{"compound": "Lu₂ZrO₅(110)", "space_group": "Cmcm", "method": "DFT (r2SCAN)", "IP [eV]": 5.73}
{"compound": "Gd₃Pd₄Si₄(107)", "space_group": "Immm", "method": "r²SCAN+rVV10", "WF [eV]": 4.07}
{"compound": "SrLaInO₄", "space_group": "Pnma", "method": "DFT (r2SCAN)", "mean atomic volume [A^3/atom]": 14.8}
{"compound": "ordered Ga₀.₅Al₀.₅N", "space_group": "Pna2₁", "method": "r²SCANh", "calculated direct gap Eg^dir [eV]": 4.38, "calculated Eg^SOC [eV]": 4.38, "volumetric mass density [g cm⁻³]": 4.79, "E_compound − E_competing phases [meV atom⁻¹]": 2}